Calculated properties

Compound	Symmetry	Case	Theory	Remark	Result
W₂VTiN₂	Imm2	-	PBEsol	-	near-Fermi-level density of states (DOS, window half-width ≈ 0.2 eV) 0.485 states/eV per atom; shear modulus (VRH average) 160.3 GPa; polycrystalline Young's modulus (Hill) 406.7 GPa; isotropically averaged Drude plasma energy 4.428 eV; mean ρ_0 × λ over crystal directions 10.79 10⁻¹⁶ Ω m²; Voigt-Reuss-Hill Poisson ratio ν_VRH 0.269
ordered W₀.₅Mo₀.₅Pt₂	P4/mmm	-	LDA	-	near-Fermi-level density of states (DOS, window half-width ≈ 0.4 eV) 0.709 states/eV per atom
Ca4Ta2O9	P63/m	-	r2SCAN	-	average volume per atom 14 Å³/atom
2H-CuYO₂	P6₃/mmc	+1.6% biaxial strain parallel to (10-10)	WC	-	average volume per atom 15 Å³/atom
AlCu₂Ru	F-43m	-	r2SCAN	-	average volume per atom 13 Å³/atom
NaScO₂	R-3m	-	r2SCAN	-	formation energy per atom -2.9 eV atom⁻¹
Fr5CuO2Te	P4/mmm	-3% biaxial strain in the (110) plane	HSE06	-	theoretical E_gap 1.5 eV
CrSnO2	P63/mmc	-0.75% biaxial strain in the (11-20) plane	optB88-vdW+U	-	theoretical E_gap 0.0 eV
IrTaV₂	P4₂/mmc	-	r2SCAN	-	intrinsic resistivity at 300 K 24 μΩ cm
AuTi₄C₂S	P-6m2	-	PBEsol	without LO-TO splitting	highest-frequency Γ mode without LO–TO splitting 630 cm⁻¹
Pd₂HfMg	Fm-3m	+2% biaxial strain parallel to (111)	LDA	-	theoretical E_gap 0.0 eV
Cl₃F	Cmc2₁	at 8 GPa	PBEsol+D3	without LO-TO splitting	highest-frequency Γ mode without LO–TO splitting 452 cm⁻¹